Simulation summary

At the r2SCAN+rVV10 level, Ag$_{\mathrm{W}}$ in 2H-tungsten(IV) selenide shows a nearest-neighbour Ag–Se distance, charge state 0 of 2.56 Å, a magnitude of the Ag displacement from its lattice site for defect charge 0 of 0.45 Å, a nearest-neighbour Ag–Se distance, charge state -1 of 2.58 Å and a magnitude of the Ag displacement from its lattice site for defect charge -1 of 0.39 Å.